Q: What does DFT (LDA) give for TiSi (Cmmm, no. 65) (-3% uniaxial deformation along [001], cell otherwise fixed)?
A: The density of states within about 0.2 eV of the Fermi energy is 0.523 states/eV per atom, the strain energy is 12.74 meV/atom and the uniaxial normal stress (compression negative) is -9.332 GPa.